Calculated properties

When ordered Sc0.5Al0.5N (space group I4_1/amd, No. 141) (-4.5% biaxial strain in the (110) plane) is calculated with r2SCAN, the average volume per atom is 9 A^3/atom.
We ran PBEsol on BaPdLiIn (space group R3m, No. 160) and found that its average volume per atom is 26 A^3/atom.
We ran SCAN+rVV10 on Mg4Sc4ZnCu (space group Cmmm) and found that its average volume per atom is 21 A^3/atom.
When YScIn2N4 (space group P4mm, No. 99) (-3% uniaxial strain along [001]) is calculated with PBEsol, the average volume per atom is 13 A^3/atom.